Computed values

With r2SCAN+rVV10, we obtain for a shorted capacitor of tetragonal (P4mm) PbTiO3 (001) between O-ended IrO2(110) electrodes (11 cation planes thick, ending in PbO, rutile IrO2 strained to fit the film, single domain, at the interface that the polarization points away from) (remark: not checked against measurements; an electrode reconstructed; an interface reacted) an areal density of contacts from the film's O to the electrode's Ir of 6.6 per nm², a shortest length of contacts from the film's O to the electrode's Ir of 1.94 Å, a mean length of contacts from the film's O to the electrode's Ir of 1.99 Å, an areal density of contacts from the film's Pb to the electrode's O of 6.6 per nm², a shortest length of contacts from the film's Pb to the electrode's O of 2.16 Å and a mean length of contacts from the film's Pb to the electrode's O of 2.38 Å.

With r2SCAN+rVV10, we obtain for an MFM capacitor at 0 V (ferroelectric: Pca21 Hf0.5Zr0.5O2 (111), both electrodes: Ir (111)) (6 cation planes thick, ordered alloy, fcc Ir strained to fit the film, abrupt single-domain model, polarization counted from cubic fluorite, with 1/2 O removed for each outermost cation at its top interface, polarized away from the top interface, at the interface that the polarization points toward) (remark: not checked against measurements) an areal density of contacts from the film's O to the electrode's Ir of 6.6 per nm², a shortest length of contacts from the film's O to the electrode's Ir of 2.03 Å, a mean length of contacts from the film's O to the electrode's Ir of 2.09 Å, an areal density of contacts from the film's Zr to the electrode's Ir of 15.5 per nm², a shortest length of contacts from the film's Zr to the electrode's Ir of 2.87 Å and a mean length of contacts from the film's Zr to the electrode's Ir of 3.31 Å.